We ran RPBE on C₂H₄/Ir(111), clean surface (0.98 intact molecules per nm²) and found that its d_min(C_ads-Ir_surf) is 2.16 Å.